First-principles data

At the PBEsol level, the band of the C-C stretch of CH bonded to two C and Hf (mixed with the skeletal bend at Hf bonded to five C, N and two O; the lower in wavenumber of 2 such; one mode per cell) at the reacting site after the step O-H* + O-Hf(C5H5)(NMe2)2* → (O)2Hf(C5H5)(NMe2)* + HNMe2 (earlier: HfCp(NMe2)3 binds at O-H and loses NMe2 as HNMe2) on amorphous SiO2 surface model (OH coverage = 4.1 nm⁻²) (slab model with a cell area of 1.5 nm²) (remark: not checked against measurements; one small patch, and a learned potential made the glass; the product may have lower forms; rough, from few k-points) shows an absolute IR intensity A per cell (E ∥ surface, both directions summed) of 1.5 km/mol.

According to rev-vdW-DF2, the band of the bend of SiH bonded to four Si (2 modes per cell) at the reacting site after the step PH3(g) → PH2* + H* (at an adatom and the nearest rest atom (bare Si and bare Si)) on clean Si(111)-2×2 with adatoms (slab model with a cell area of 1.5 nm²) (remark: not checked against measurements; the product may have lower forms) has an infrared intensity I_⊥ (per cell, field perpendicular to the surface plane) of 0.0 km/mol.

According to r2SCAN+rVV10, the band of the twist of NH2 bonded to two Si (mixed with the Mo-N stretch of N bonded to Mo and Si; one mode per cell) at the reacting site before the step N-MoCl4* + NH3 → N-MoCl3(NH2)* + HCl (earlier: MoCl5 binds at N-H and loses Cl as HCl; one surface proton had also moved) on β-Si3N4(0001) with 6.0 NH2 and 6.0 NH per nm² (1.5 nm² cell) (remark: not checked against measurements) has an infrared intensity I_⊥ (per cell, field perpendicular to the surface plane) of 59 km/mol.

According to r2SCAN+rVV10, the band of the torsion of NH2 bonded to Al (mixed with the rock of NH2 bonded to Al; wag of NH2 bonded to Al; one mode per cell) on (NH2 + H)/AlN(10-10) at full coverage (one NH2 atop each surface Al, one H atop each surface N) (slab model with a cell area of 0.9 nm²) (remark: not checked against measurements) has an infrared intensity I_⊥ (per cell, field perpendicular to the surface plane) of 9.3 km/mol.